rhombohedral ordered Sc$_{0.5}$In$_{0.25}$Ga$_{0.25}$N (R3m, #160), neutral antisite indium on the gallium sublattice (In$_{\mathrm{Ga}}$), 32-atom supercell, referenced to the pure elements by r²SCAN -> formation enthalpy 0.65 eV
monoclinic ordered Sn$_{0.25}$Si$_{0.25}$Ge$_{0.5}$ (Cm, #8), neutral antisite tin on the silicon sublattice (Sn$_{\mathrm{Si}}$) (site 2 of 4), 32-atom supercell, referenced to the pure elements by HSE -> formation enthalpy 0.10 eV
tetragonal SrRu$_{2}$BGe$_{2}$ (P4/mmm, #123), neutral carbon interstitial defect (C$_{\mathrm{i}}$), 24-atom supercell, referenced to the pure elements by r²SCAN -> formation enthalpy 1.69 eV
ZrMoN2 (P31m), neutral Zr-on-Mo antisite (6-fold site), 36-atom cell, from the pure elements by r2SCAN+rVV10 -> formation enthalpy -2.62 eV
monoclinic Ga$_{6}$PAs$_{4}$Sb (Cm, #8), neutral antisite arsenic on the gallium sublattice (As$_{\mathrm{Ga}}$) (site 6 of 6), 36-atom supercell, referenced to the pure elements by LDA -> formation enthalpy 1.93 eV
tetragonal HfGaS (P4/nmm, #129), neutral gallium vacancy (V$_{\mathrm{Ga}}$), 24-atom supercell, referenced to the pure elements by BEEF-vdW (remark: doubtful: it includes the strain energy of another functional's geometry) -> formation enthalpy 1.14 eV
Ga4Al2P3Sb3 (Pm), neutral Ga-on-Sb antisite (next to 1 Al and 3 Ga), 24-atom cell, from the pure elements by rev-vdW-DF2 (remark: doubtful: it includes the strain energy of another functional's geometry) -> formation enthalpy 0.49 eV
tetragonal MgLa$_{2}$Cu$_{3}$Zn$_{4}$ (P$\bar{4}$m2, #115), neutral antisite copper on the zinc sublattice (Cu$_{\mathrm{Zn}}$) (site 3 of 3), 30-atom supercell, referenced to the pure elements by LDA (remark: doubtful: it includes the strain energy of another functional's geometry) -> formation enthalpy 0.33 eV
orthorhombic TiTaMo$_{4}$ (Cmmm, #65), neutral titanium vacancy (V$_{\mathrm{Ti}}$), 36-atom supercell, referenced to the pure elements by r²SCAN -> formation enthalpy 4.59 eV
monoclinic ordered Cd$_{0.125}$Hg$_{0.125}$Zn$_{0.75}$Te (Cm, #8), neutral tellurium vacancy (V$_{\mathrm{Te}}$) (site 2 of 8), 32-atom supercell, referenced to the pure elements by GGA-PBEsol -> formation enthalpy 2.94 eV
cubic BaIrP (P2$_{1}$3, #198), neutral iridium vacancy (V$_{\mathrm{Ir}}$), 48-atom supercell, referenced to the pure elements by PET-OMat-S (machine-learned potential) -> formation enthalpy 0.82 eV
V3C2Si (P63/mmc), neutral V vacancy (6-fold site), 48-atom cell, from the pure elements by HSE (remark: doubtful: it includes the strain energy of another functional's geometry) -> formation enthalpy 4.90 eV
monoclinic Ni$_{2}$GaS$_{3}$ (Cc, #9), neutral antisite sulfur on the nickel sublattice (S$_{\mathrm{Ni}}$) (site 1 of 2), 36-atom supercell, referenced to the pure elements by HSE (remark: doubtful: it includes the strain energy of another functional's geometry) -> formation enthalpy 1.25 eV
orthorhombic AuHS (Aem2, #39), neutral antisite sulfur on the gold sublattice (S$_{\mathrm{Au}}$), 48-atom supercell, referenced to the pure elements by GGA-PBEsol (remark: doubtful: it includes the strain energy of another functional's geometry) -> formation enthalpy 1.10 eV
triclinic Ta$_{10}$Nb$_{3}$ (P$\bar{1}$, #2), neutral niobium vacancy (V$_{\mathrm{Nb}}$) (site 2 of 2), 26-atom supercell, Ta-rich conditions by MACE-MPA-0 (machine-learned potential) -> formation enthalpy 2.77 eV
tetragonal YMnVSi$_{2}$ (I$\bar{4}$m2, #119), neutral antisite silicon on the manganese sublattice (Si$_{\mathrm{Mn}}$), 25-atom supercell, referenced to the pure elements by r²SCAN (remark: doubtful) -> formation enthalpy 0.74 eV